First-principles data

compound  space group  system  functional  remark  result
PtNi2 intermetallic  P-3m1  -  AM05  -  magnetic moment 0.6 μB/atom
H2INaO2  Cmcm  -  DFT-PBEsol  doubtful  electron effective mass 0.69 m_e
AsAu2BiO8  C2  uniaxial strain ∥ [100]: +2%  DFT-PBE  -  lattice constant a 8.636 Å; lattice constant b 7.135 Å; lattice constant c 6.730 Å; density 6.473 g/cm³; mean distance to the nearest neighbour 1.922 Å; shortest distance from As to its first shell of neighbours 1.789 Å
ordered GaP0.4As0.6  Cm  uniaxial strain ∥ [100]: +3%  DFT-PBEsol  -  volume 22 Å³/atom
strontium zirconium ruthenium oxide Sr2ZrRuO6  I4/m  -  DFT (LDA)  -  magnetic moment 0.2 μB/atom
C4HfSi3  R3m  -  PET-OMAD-S+D3(BJ) (machine-learned potential)  -  formation energy -0.1 eV/atom
germanous oxide  -  ultrathin sheet  DFT (LDA)  -  electron affinity 3.8 eV
Be2SnSe6O  -  sheet  DFT-PBE  -  electron affinity 4.5 eV